DFT results

| Formula | Symmetry | System | Functional | Energy at which optical absorption first reaches 10 per micrometre [eV] | Spectral reflectance at 589 nm [%] | Optical constant n at 589 nm | Imaginary refractive index (589 nm) | Optical constant n at 193 nm | Imaginary refractive index (193 nm) |
|---|---|---|---|---|---|---|---|---|---|
| CdHfN2 | I41/amd, no. 141 | fixed ZnHfN2 cell | PBEsol | 2.966 | 30.15 | 3.436 | 0.000 | 2.173 | 1.514 |
| Li2TlAsS4 | I-42m | +1% biaxial strain in the (100) plane | PBEsol | 2.621 | 25.50 | 3.017 | 0.250 | 1.679 | 2.031 |
| MgPb3Se4 | I4/mmm, no. 139 | - | GW (G0W0 from r²SCAN) | 2.137 | 41.73 | 4.610 | 0.414 | 1.186 | 1.652 |
| C2N4Si | Pn-3m, no. 224 | +2.4% isotropic strain within the (111) plane | DD-PBE0 | 7.656 | 4.461 | 1.536 | 0.000 | 1.806 | 0.000 |
| CdCl2H8N4 | C2/m, no. 12 | - | r2SCAN | 5.698 | 7.579 | 1.760 | 0.000 | 2.229 | 0.353 |
| Ba2BiTaO6 | C2/m | - | PBEsol | 3.180 | 19.90 | 2.611 | 0.000 | 1.788 | 1.332 |
| CuSe3ThTl | Cmcm, no. 63 | - | BEEF-vdW | 2.450 | 31.82 | 3.586 | 0.074 | 1.359 | 1.877 |
| In2SSe2 | I41md | at 2 GPa | PBEsol | 2.499 | 24.31 | 2.930 | 0.200 | 1.600 | 1.999 |